Task: estimate the r²SCAN+U result for hematite (iron sesquioxide).
Answer: phonon free energy Fph(50 K) 67 meV/atom, phonon free energy Fph(100 K) 67 meV/atom, phonon free energy Fph(200 K) 60 meV/atom, phonon free energy Fph(298 K) 46 meV/atom, phonon free energy Fph(600 K) -33 meV/atom and phonon free energy Fph(1000 K) -193 meV/atom

Task: estimate the r2SCAN result for O7Pd2Sc2 (space group No. 227).
Answer: phonon free energy Fph(50 K) 74 meV/atom, phonon free energy Fph(100 K) 73 meV/atom, phonon free energy Fph(200 K) 67 meV/atom, phonon free energy Fph(298 K) 54 meV/atom, phonon free energy Fph(600 K) -21 meV/atom and phonon free energy Fph(1000 K) -174 meV/atom

Q: What does r2SCAN give for Ti3O (space group P312)?
A: The √⟨u_c²⟩ of Ti at 298 K is 0.062 Å, the rms vibrational amplitude of titanium in a direction perpendicular to c at 298 K is 0.065 Å, the √⟨u_c²⟩ of O at 298 K is 0.065 Å and the rms vibrational amplitude of oxygen in a direction perpendicular to c at 298 K is 0.069 Å.

Task: estimate the r²SCAN+rVV10 result for Ag2Al2Se3Te (space group No. 5) (for T = 300 K).
Answer: lattice thermal conductivity along the a axis 0.68 W/mK, LTC along the b-axis 0.72 W/mK and κ_lat (c axis) 0.79 W/mK

Q: What does r2SCAN give for C6MgN6Na4S6 (space group No. 163)?
A: The centroid of the Na-projected phonon DOS is 129 cm^-1, the centroid of the Mg-projected phonon DOS is 300 cm^-1, the centroid of the C-projected phonon DOS is 757 cm^-1, the centroid of the N-projected phonon DOS is 562 cm^-1 and the centroid of the S-projected phonon DOS is 220 cm^-1.

Q: What does r²SCAN + spin-orbit coupling give for electron carriers in Cu2MoO4 (space group No. 70)?
A: The maximum power factor divided by relaxation time at 300 K is 14 ×10¹⁰ W/(m K² s), the maximum power factor divided by relaxation time at 600 K is 25 ×10¹⁰ W/(m K² s) and the maximum power factor divided by relaxation time at 900 K is 27 ×10¹⁰ W/(m K² s).

Task: estimate the HSE06 + spin-orbit coupling result for holes in Ag2BeSnSe4 (space group I-4).
Answer: thermopower at 300 K for a doping level of 1e+18 cm⁻³ 485 μV/K, thermopower at 300 K for a doping level of 1e+19 cm⁻³ 295 μV/K, thermopower at 300 K for a doping level of 1e+20 cm⁻³ 145 μV/K and thermopower at 300 K for a doping level of 1e+21 cm⁻³ 72 μV/K

Task: estimate the r²SCAN + spin-orbit coupling result for p-type transport in N3ScY2 (space group No. 164) (remark: The undoped crystal's own electrons and holes change the coefficient by 10 μV/K or more up to 10¹⁹ per cm³ at 600 K and up to 10¹⁹ at 900 K, and the second set's often at heavier doping and lower temperature too. Those values, of which some even have their sign reversed, hang on the gap, and on giving electrons and holes the same relaxation time. r2SCAN usually makes a gap too narrow. HSE06 gives these bands a gap of 0.98 eV).
Answer: thermopower at 600 K for a doping level of 1e+18 cm⁻³ 164 μV/K, thermopower at 600 K for a doping level of 1e+19 cm⁻³ 398 μV/K, thermopower at 600 K for a doping level of 1e+20 cm⁻³ 222 μV/K and thermopower at 600 K for a doping level of 1e+21 cm⁻³ 82 μV/K

Q: What does r2SCAN give for I6O18Rb2Zr (space group No. 148) (for T = 600 K)?
A: The phonon frequency below which 50% of the heat is carried is 33 cm^-1 and the phonon frequency below which 90% of the heat is carried is 312 cm^-1.

Task: estimate the r2SCAN result for cuspidine-type Ga2Gd4O9 (for T = 600 K).
Answer: κph 1.5 W/mK, isotope-pure lattice thermal conductivity (LTC) 1.5 W/mK, lattice thermal conductivity κL for 100 nm grains 1.3 W/mK, thermal diffusivity of the lattice 0.57 mm²/s, isochoric heat capacity Cv 2.68 MJ/(m³ K) and anharmonic phonon line width in % of frequency (heat-capacity-weighted average) 7.2

Task: estimate the r²SCAN and r²SCAN+rVV10 result for aluminium monoselenide (space group No. 187) (remark: signs depend on the cell's orientation).
Answer: linear EO (Pockels) coefficient r22 1.18 pm/V

Q: What does HSE06 + spin-orbit coupling give for p-type transport in cuprous phosphate (space group No. 164)?
A: The thermopower at 900 K for a doping level of 1e+18 cm⁻³ is 862 μV/K, the thermopower at 900 K for a doping level of 1e+19 cm⁻³ is 664 μV/K, the thermopower at 900 K for a doping level of 1e+20 cm⁻³ is 466 μV/K and the thermopower at 900 K for a doping level of 1e+21 cm⁻³ is 267 μV/K.

Q: What does r2SCAN give for LaIn3S6 (space group P21/m)?
A: The static k value is 20.9.

Task: estimate the r²SCAN + spin-orbit coupling result for electron carriers in 3C-aluminium nitride.
Answer: maximum power factor divided by relaxation time at 300 K 7.9 ×10¹⁰ W/(m K² s), maximum power factor divided by relaxation time at 600 K 22 ×10¹⁰ W/(m K² s) and maximum power factor divided by relaxation time at 900 K 40 ×10¹⁰ W/(m K² s)

Task: estimate the r2SCAN result for gunningite (ZnSO4·H2O).
Answer: minimum hydrogen–oxygen bond distance d_min 0.99 Å, minimum sulfur–oxygen bond distance d_min 1.47 Å and minimum zinc–oxygen bond distance d_min 2.05 Å

Task: estimate the r²SCAN and r²SCAN+rVV10 result for zinc-blende CdSe (space group F-43m).
Answer: static k value 9.9
Experimentally, CdSe (hexagonal, P63mc) has a static permittivity of 10.2.

Task: estimate the r2SCAN result for AlB2-type yttrium diboride.
Answer: superconducting pairing gap 0.13 meV, relative variation of the superconducting energy gap Δ 76 %, London magnetic penetration depth 45 nm, coherence length 740 nm, Sommerfeld constant γ including the electron-phonon factor (1 + λ) 2.8 mJ/(K² mol of formula units) and total density of states at EF (spin up + spin down) 0.28 per eV per atom

Task: estimate the r2SCAN result for NdPS (space group No. 62).
Answer: rms vibrational amplitude of S in the a direction at 298 K 0.078 Å, S rms displacement from equilibrium along b, ⟨u_b²⟩^(1/2), at 298 K 0.074 Å and √⟨u_c²⟩ of S at 298 K 0.084 Å

Task: estimate the r2SCAN result for SrRuF6 (space group P-1).
Answer: energy above hull (E_hull) 0.0 meV/atom, cohesive energy Ec 4.54 eV atom⁻¹ and mass per unit volume 4.89 g/cm³

Q: What does HSE06 + spin-orbit coupling give for electrons in rock-salt KBr (space group Fm-3m)?
A: The thermopower at 300 K for a doping level of 1e+18 cm⁻³ is -368 μV/K, the thermopower at 300 K for a doping level of 1e+19 cm⁻³ is -181 μV/K and the thermopower at 300 K for a doping level of 1e+20 cm⁻³ is -53 μV/K.

Task: estimate the HSE06 + spin-orbit coupling result for holes in Mg4Te3S (space group Pmm2).
Answer: maximum power factor divided by relaxation time at 300 K 8.4 ×10¹⁰ W/(m K² s), maximum power factor divided by relaxation time at 600 K 14 ×10¹⁰ W/(m K² s) and maximum power factor divided by relaxation time at 900 K 20 ×10¹⁰ W/(m K² s)

Task: estimate the r2SCAN result for Bi2OS2 (space group No. 36) (for T = 300 K).
Answer: third-order force as a percentage of the second-order force for classical thermal displacements 18, percent of heat-carrying phonon scattering due to four-phonon processes 12 and percentage contribution of tunneling to thermal conductivity 22

Q: What does r²SCAN + spin-orbit coupling give for Rh3Si2Y (space group No. 191) (remark: The undoped crystal's own electrons and holes change the coefficient by 10 μV/K or more up to 10²¹ per cm³ at 300 K, up to 10²¹ at 600 K and up to 10²¹ at 900 K, and the second set's often at heavier doping and lower temperature too. Those values, of which some even have their sign reversed, hang on the overlap, and on giving electrons and holes the same relaxation time. HSE06 gives these bands no gap)?
A: The σ/τ (undoped, 300 K) is 530 ×10¹⁸ per Ω m s, the σ/τ (undoped, 600 K) is 530 ×10¹⁸ per Ω m s and the σ/τ (undoped, 900 K) is 540 ×10¹⁸ per Ω m s.

Task: estimate the HSE06 + spin-orbit coupling result for p-type transport in P2S6Ti (space group No. 43).
Answer: thermopower at 300 K for a doping level of 1e+18 cm⁻³ 672 μV/K, thermopower at 300 K for a doping level of 1e+19 cm⁻³ 474 μV/K, thermopower at 300 K for a doping level of 1e+20 cm⁻³ 277 μV/K and thermopower at 300 K for a doping level of 1e+21 cm⁻³ 90 μV/K